We ran DFT-r2SCAN on a (011)-oriented surface of monazite-type LaAsO4 (outermost layer O, subsurface O and LaAs) and found that its E − E_VBM of occupied surface states is 0.22 eV and its directionally averaged tensile surface stress is 1.3 N/m. We ran DFT-r2SCAN on a (2-11)-oriented surface of CrV3Se6 [No. 2] (outermost layer 3 Se, subsurface CrV3) and found that its directionally averaged tensile surface stress is 1.2 N/m. We ran r2SCAN+rVV10 with HSE06 band edges on a sulfur monovacancy in BiScS3 [No. 11] (site 2e at 0.73 0.25 0.97, in the growth that favours it most) (remark: further charges may be stable) and found that its defect formation energy at mid-gap is 0.80 eV. We ran DFT-r2SCAN on a (10-11)-oriented surface of Sc5Sn3Si [No. 193] (outermost layer Sc2Si, subsurface Sn and, on the other side, outermost layer Sn, subsurface Sc) and found that its averaged surface energy E_surf is 1.26 J m⁻² and its azimuthally averaged mean surface stress (tensile > 0) is 0.8 N/m.